{"formula": "alpha-Al2O3", "sg": "R-3c", "case": "La on Al's site next to La on Al's site, charge 0", "xc": "r2SCAN meta-GGA", "remark": "such values missed their lab check", "O 1s initial-state CLS (binding-energy scale, perfect-crystal reference) of one atom at a distance of 1.4 Å from the defect centre [eV]": -0.78, "O 1s initial-state CLS (binding-energy scale, perfect-crystal reference) of one atom at a distance of 1.8 Å from the defect centre [eV]": 0.04, "O 1s initial-state CLS (binding-energy scale, perfect-crystal reference) of one atom at a distance of 2.2 Å from the defect centre [eV]": -0.17, "O 1s initial-state CLS (binding-energy scale, perfect-crystal reference) of one atom at a distance of 2.4 Å from the defect centre [eV]": 0.45, "O 1s initial-state CLS (binding-energy scale, perfect-crystal reference) of one atom at a distance of 2.8 Å from the defect centre [eV]": -0.41, "O 1s initial-state CLS (binding-energy scale, perfect-crystal reference) of one atom at a distance of 2.9 Å from the defect centre [eV]": -0.37}
{"formula": "ordered Hf0.5Zr0.5O2", "sg": "Pc, no. 7", "case": "magnesium–silicon complex (MgHf–SiHf), polar orthorhombic phase, Hf and Zr in alternate (001) planes, charge -2", "xc": "r2SCAN meta-GGA", "remark": "such values missed their lab check", "O 1s initial-state CLS (binding-energy scale, perfect-crystal reference) of one atom at a distance of 1.0 Å from the defect centre [eV]": -0.06, "O 1s initial-state CLS (binding-energy scale, perfect-crystal reference) of one atom at a distance of 1.6 Å from the defect centre [eV]": 0.50, "mean initial-state O 1s binding energy shift of 2 atoms at 2.2 Å from the defect centre, relative to the pristine crystal [eV]": 0.49, "O 1s initial-state CLS (binding-energy scale, perfect-crystal reference) of one atom at a distance of 2.6 Å from the defect centre [eV]": -0.73, "O 1s initial-state CLS (binding-energy scale, perfect-crystal reference) of one atom at a distance of 2.9 Å from the defect centre [eV]": -0.78, "initial-state O 1s core-level shift (CLS, binding-energy scale) from the perfect lattice for one atom in the shell 3.2 Å from the defect center, ranked 3rd of the shell's 3 site classes by decreasing value [eV]": -0.85}
{"formula": "monoclinic Ga2O3", "case": "indium–tin complex (InGa–SnGa), charge +1, on the Ga site with 6 O at 1.94 to 2.07 Å", "xc": "r2SCAN meta-GGA", "remark": "such values missed their lab check", "initial-state O 1s core-level binding energy shift relative to the pristine crystal, averaged over 2 atoms at 3.3 Å from the defect center (higher value of 2 inequivalent site types at that distance) [eV]": 0.73, "O 1s initial-state CLS (binding-energy scale, perfect-crystal reference) of one atom at a distance of 3.4 Å from the defect centre [eV]": 0.25}
{"formula": "hexagonal La2O3", "case": "fluorine–hafnium complex (FO–HfLa), charge +2, on the O site with 6 La at 2.73 Å", "xc": "r2SCAN meta-GGA", "remark": "such values missed their lab check", "mean initial-state O 1s binding energy shift of 2 atoms at 2.1 Å from the defect centre, relative to the pristine crystal [eV]": 0.29, "mean initial-state O 1s binding energy shift of 2 atoms at 2.6 Å from the defect centre, relative to the pristine crystal [eV]": 0.34, "O 1s initial-state CLS (binding-energy scale, perfect-crystal reference) of one atom at a distance of 3.3 Å from the defect centre [eV]": 0.31, "O 1s initial-state CLS (binding-energy scale, perfect-crystal reference) of one atom at a distance of 3.6 Å from the defect centre [eV]": 0.48, "O 1s initial-state CLS (binding-energy scale, perfect-crystal reference) of one atom at a distance of 3.7 Å from the defect centre [eV]": 0.22, "mean initial-state O 1s binding energy shift of 2 atoms at 4.2 Å from the defect centre, relative to the pristine crystal [eV]": 0.18}